Simulation summary

Sc$_3$VO$_6$ [R$\bar{3}$]
functional: r2SCAN+U with independent particles and r2SCAN+U's gap, at long wavelengths
static birefringence Δn (IPA): 0.013
static refractive index in the independent-particle approximation: 2.15